Simulation summary

lithium tetraselenophosphate (I$\bar{4}$2m, no. 121), (100) facet, 14.9 Å film; PBE; ionisation energy 5.3 eV
Co-Cu compound CoCu (P$\bar{6}$m2, no. 187), (11$\bar{2}$0) facet, 4.9 Å film; MEAM (force field); surface energy σ 1.7 J m⁻²
ordered GaP$_{0.5}$As$_{0.5}$ (Pmn2$_1$, no. 31); HSE06@PBE; computed band-gap energy 1.5 eV [lab value: GaP0.5As0.5 (alloy, F-43m): band gap 2.05 eV]
Sc$_8$AlInN$_{10}$ (scandium aluminum indium nitride) (P$\bar{1}$, no. 2); PBE; effective mass of electrons 0.33 m0